According to hybrid DFT (HSE06), a vacancy–Bi defect pair (Vac_Si–Bi_Si) in elemental silicon (charge state +1, S = 1, approximately Cs symmetry) (remark: the ground state is unsure) has a spin population summed over all Bi atoms of 0.04 electrons and a spin population summed over all Si atoms of 1.96 electrons.